{"formula": "gaseous W(CO)4(N2)", "case": "name: tetracarbonyl(dinitrogen)tungsten", "xc": "binary-encounter-Bethe (BEB) theory on G0W0 levels//ωB97X-D3(BJ)", "remark": "not checked against measurements", "total electron impact ionisation cross-section at 8 eV [Å²]": 0.0215, "total electron impact ionisation cross-section at 10 eV [Å²]": 1.12, "total electron impact ionisation cross-section at 12 eV [Å²]": 2.19, "total electron impact ionisation cross-section at 15 eV [Å²]": 3.58, "total electron impact ionisation cross-section at 20 eV [Å²]": 7.49, "total electron impact ionisation cross-section at 30 eV [Å²]": 13.9}
{"formula": "gaseous Au(NH3)", "case": "name: amminegold", "xc": "binary-encounter-Bethe (BEB) theory on G0W0 levels//ωB97X-D3(BJ)", "remark": "not checked against measurements", "total electron impact ionisation cross-section at 8 eV [Å²]": 0.260, "total electron impact ionisation cross-section at 10 eV [Å²]": 0.828, "total electron impact ionisation cross-section at 12 eV [Å²]": 2.07, "total electron impact ionisation cross-section at 15 eV [Å²]": 3.80, "total electron impact ionisation cross-section at 20 eV [Å²]": 6.17, "total electron impact ionisation cross-section at 30 eV [Å²]": 9.18}
{"formula": "gaseous MnMe(CO)2", "case": "name: dicarbonyl(methyl)manganese", "xc": "binary-encounter-Bethe (BEB) theory on G0W0 levels//ωB97X-D3(BJ)", "remark": "not checked against measurements", "total electron impact ionisation cross-section at 8 eV [Å²]": 0.143, "total electron impact ionisation cross-section at 10 eV [Å²]": 0.578, "total electron impact ionisation cross-section at 12 eV [Å²]": 1.19, "total electron impact ionisation cross-section at 15 eV [Å²]": 2.40, "total electron impact ionisation cross-section at 20 eV [Å²]": 4.93, "total electron impact ionisation cross-section at 30 eV [Å²]": 9.04}
{"formula": "gaseous SiH2(PMe3)", "case": "name: dihydrido(trimethylphosphine)silicon", "xc": "binary-encounter-Bethe (BEB) theory on G0W0 levels//ωB97X-D3(BJ)", "remark": "not checked against measurements", "total electron impact ionisation cross-section at 8 eV [Å²]": 0.259, "total electron impact ionisation cross-section at 10 eV [Å²]": 1.17, "total electron impact ionisation cross-section at 12 eV [Å²]": 2.43, "total electron impact ionisation cross-section at 15 eV [Å²]": 4.57, "total electron impact ionisation cross-section at 20 eV [Å²]": 8.95, "total electron impact ionisation cross-section at 30 eV [Å²]": 14.6}